First-principles data

amorphous B0.554N0.446:H (8 at.% H, 2.849 g/cc); r²SCAN+rVV10 (remark: a learned potential made the glass); 300 K min. thermal conductivity (Cahill-Pohl): 1.9 W m-1 K-1; glass-limit thermal conductivity from Cahill's formula for T ≫ ΘD: 4.7 W m-1 K-1; longitudinal sound speed cL: 13.5 km s⁻¹; transverse sound velocity: 8.19 km s⁻¹
amorphous aluminum silicon sodium oxide (Al0.55Si0.29Na0.16O1.485); r²SCAN+rVV10 (remark: a learned potential made the glass); 300 K min. thermal conductivity (Cahill-Pohl): 1.2 W m-1 K-1; glass-limit thermal conductivity from Cahill's formula for T ≫ ΘD: 1.4 W m-1 K-1; longitudinal sound speed cL: 6.60 km s⁻¹; transverse sound velocity: 3.73 km s⁻¹
amorphous aluminum silicon titanium oxide (Al0.61Si0.25Ti0.14O1.695); r²SCAN+rVV10 (remark: a learned potential made the glass); 300 K min. thermal conductivity (Cahill-Pohl): 1.3 W m-1 K-1; glass-limit thermal conductivity from Cahill's formula for T ≫ ΘD: 1.7 W m-1 K-1; longitudinal sound speed cL: 7.28 km s⁻¹; transverse sound velocity: 4.04 km s⁻¹
amorphous hafnium barium oxide (Hf0.61Ba0.39O1.61); r²SCAN+rVV10 (remark: a learned potential made the glass); 300 K min. thermal conductivity (Cahill-Pohl): 0.65 W m-1 K-1; glass-limit thermal conductivity from Cahill's formula for T ≫ ΘD: 0.69 W m-1 K-1; longitudinal sound speed cL: 3.91 km s⁻¹; transverse sound velocity: 2.00 km s⁻¹
amorphous SiHfAlON (19.9 at.% Si, 10.8 at.% Hf, 9.2 at.% Al, 30.1 at.% O and 30.1 at.% N); r²SCAN+rVV10 (remark: a learned potential made the glass); 300 K min. thermal conductivity (Cahill-Pohl): 1.2 W m-1 K-1; glass-limit thermal conductivity from Cahill's formula for T ≫ ΘD: 1.4 W m-1 K-1; longitudinal sound speed cL: 6.29 km s⁻¹; transverse sound velocity: 3.52 km s⁻¹
amorphous gallium indium zinc aluminum oxide (Ga0.67In0.18Zn0.09Al0.06O1.455); r²SCAN+rVV10 (remark: a learned potential made the glass); 300 K min. thermal conductivity (Cahill-Pohl): 1.0 W m-1 K-1; glass-limit thermal conductivity from Cahill's formula for T ≫ ΘD: 1.2 W m-1 K-1; longitudinal sound speed cL: 5.47 km s⁻¹; transverse sound velocity: 2.82 km s⁻¹
amorphous Sn-Mg-Ga-O (cation ratio Sn:Mg:Ga = 76:19:5); r²SCAN+rVV10 (remark: a learned potential made the glass); 300 K min. thermal conductivity (Cahill-Pohl): 0.98 W m-1 K-1; glass-limit thermal conductivity from Cahill's formula for T ≫ ΘD: 1.1 W m-1 K-1; longitudinal sound speed cL: 5.33 km s⁻¹; transverse sound velocity: 2.71 km s⁻¹
amorphous zinc indium tungsten oxide (Zn0.61In0.33W0.06O1.285); r²SCAN+rVV10 (remark: a learned potential made the glass); 300 K min. thermal conductivity (Cahill-Pohl): 0.89 W m-1 K-1; glass-limit thermal conductivity from Cahill's formula for T ≫ ΘD: 0.98 W m-1 K-1; longitudinal sound speed cL: 4.86 km s⁻¹; transverse sound velocity: 2.38 km s⁻¹
amorphous lanthanum hafnium bismuth oxide (La0.5Hf0.36Bi0.14O1.68); r²SCAN+rVV10 (remark: a learned potential made the glass); 300 K min. thermal conductivity (Cahill-Pohl): 0.69 W m-1 K-1; glass-limit thermal conductivity from Cahill's formula for T ≫ ΘD: 0.74 W m-1 K-1; longitudinal sound speed cL: 4.09 km s⁻¹; transverse sound velocity: 2.10 km s⁻¹
amorphous SiC0.45N0.217 (2.200 g/cc); r²SCAN+rVV10 (remark: a learned potential made the glass); 300 K min. thermal conductivity (Cahill-Pohl): 1.2 W m-1 K-1; glass-limit thermal conductivity from Cahill's formula for T ≫ ΘD: 1.5 W m-1 K-1; longitudinal sound speed cL: 7.95 km s⁻¹; transverse sound velocity: 5.02 km s⁻¹
amorphous Zn65Sn35 oxide; r²SCAN+rVV10 (remark: a learned potential made the glass); 300 K min. thermal conductivity (Cahill-Pohl): 0.96 W m-1 K-1; glass-limit thermal conductivity from Cahill's formula for T ≫ ΘD: 1.1 W m-1 K-1; longitudinal sound speed cL: 5.21 km s⁻¹; transverse sound velocity: 2.57 km s⁻¹
amorphous titanium bismuth oxide (Ti0.68Bi0.32O1.84); r²SCAN+rVV10 (remark: a learned potential made the glass); 300 K min. thermal conductivity (Cahill-Pohl): 0.85 W m-1 K-1; glass-limit thermal conductivity from Cahill's formula for T ≫ ΘD: 0.93 W m-1 K-1; longitudinal sound speed cL: 4.41 km s⁻¹; transverse sound velocity: 2.41 km s⁻¹